Calculated properties

Q: What does r2SCAN + spin-orbit coupling give for holes in BaGa4O7 in Pmn21?
A: The Seebeck coefficient at 300 K (doping 1e+18 per cm³) is 697 μV/K, the Seebeck coefficient at 300 K (doping 1e+19 per cm³) is 498 μV/K, the Seebeck coefficient at 300 K (doping 1e+20 per cm³) is 302 μV/K and the Seebeck coefficient at 300 K (doping 1e+21 per cm³) is 117 μV/K.

Q: What does r2SCAN+rVV10 give for Li₂BeSiTe₄ in I4̄ (at 600 K)?
A: The median free path (heat carriers) is 36 nm, the median speed (heat carriers) is 1.7 km/s and the median lifetime (heat carriers) is 18 ps.

Q: What does r2SCAN + spin-orbit coupling give for conduction-band electrons in sodalite-type Cd₄Al₆O₁₂S?
A: The Seebeck coefficient at 300 K (doping 1e+18 per cm³) is -374 μV/K, the Seebeck coefficient at 300 K (doping 1e+19 per cm³) is -187 μV/K and the Seebeck coefficient at 300 K (doping 1e+20 per cm³) is -56 μV/K.

Q: What does r2SCAN+rVV10 give for demicheleite-(Br) (bismuth thiobromide)?
A: The vibrational free energy (50 K) is 24 meV/atom, the vibrational free energy (100 K) is 17 meV/atom, the vibrational free energy (200 K) is -10 meV/atom, the vibrational free energy (298 K) is -49 meV/atom, the vibrational free energy (600 K) is -209 meV/atom and the vibrational free energy (1000 K) is -482 meV/atom.

Q: What does r²SCAN give for CuZn2InSe4 in I-42m (at 300 K)?
A: The median free path (heat carriers) is 120 nm, the median speed (heat carriers) is 2.2 km/s and the median lifetime (heat carriers) is 54 ps.

Q: What does HSE06 + spin-orbit coupling give for holes in Ga₂GeO₄ in Ama2?
A: The highest power factor over relaxation time (300 K) is 13 ×10¹⁰ W/(m K² s), the highest power factor over relaxation time (600 K) is 18 ×10¹⁰ W/(m K² s) and the highest power factor over relaxation time (900 K) is 20 ×10¹⁰ W/(m K² s).

Task: estimate the r2SCAN+U result for chromium zirconium tin oxide (CrZrSnO₆) in P4₂nm (at 300 K).
Answer: lattice thermal conductivity (a) 9.4 W/(m K), lattice thermal conductivity (b) 9.4 W/(m K) and lattice thermal conductivity (c) 7.3 W/(m K)

Task: estimate the r2SCAN + spin-orbit coupling result for holes in BN (boron nitride) in P6₃/mmc.
Answer: Seebeck coefficient at 900 K (doping 1e+18 per cm³) 692 μV/K, Seebeck coefficient at 900 K (doping 1e+19 per cm³) 494 μV/K, Seebeck coefficient at 900 K (doping 1e+20 per cm³) 299 μV/K and Seebeck coefficient at 900 K (doping 1e+21 per cm³) 128 μV/K

Q: What does r²SCAN give for lanthanum magnesium hydride (LaMg₂H₇) in P4₁2₁2?
A: The elastic constant (C11) is 129 GPa, the elastic constant (C12) is 44.4 GPa, the elastic constant (C13) is 35.0 GPa, the elastic constant (C33) is 122 GPa, the elastic constant (C44) is 44.6 GPa and the elastic constant (C66) is 65.5 GPa.

Q: What does r²SCAN give for the Ca-Nb-Ru compound CaNb₂Ru₃ in P4/mmm?
A: The resistivity at 300 K is 33 μΩ cm.

Q: What does r²SCAN give for magnesium aluminum oxide (Mg₇Al₂₂O₄₀) in Cm (remark: signs depend on the cell's orientation)?
A: The piezoelectric stress coefficient (e11) is -0.08 C/m², the piezoelectric stress coefficient (e12) is 0.05 C/m², the piezoelectric stress coefficient (e13) is -0.07 C/m², the piezoelectric stress coefficient (e15) is -0.02 C/m², the piezoelectric stress coefficient (e24) is 0.01 C/m² and the piezoelectric stress coefficient (e26) is 0.06 C/m².

Task: estimate the r²SCAN result for SrCaFe₂As₂F₂ in P4mm (at 300 K).
Answer: cubic forces at classical thermal displacements percent of harmonic 20, four phonon percent of heat carrying phonons scattering 16 and tunnelling percent of conductivity 3